First-principles data

hydroxylated wurtzite ZnO(0001) surface with 5.6 OH per nm² in bridge sites, surface Zn atom (bonded to 3 O, and to O of the adsorbate; 1.3 Å below the adsorbate-free surface's top heavy atom) beside the adsorbed product of the step O-H* + Sn(OMe)4 → O-Sn(OMe)3* + MeOH, adsorbate coverage of 0.92 per nm² by r2SCAN ΔSCF on r2SCAN+rVV10 geometries (remark: its lab check passed, but had no case like this; the slab has an unscreened polarization field; the slab's own field lowers the top's lines by roughly 0.2 eV against the substrate's; the product may have lower forms) → Zn 2p3/2 CLS relative to the substrate component 0.31 eV, Zn 2p3/2 BE shift from the substrate line (initial-state part only) 0.13 eV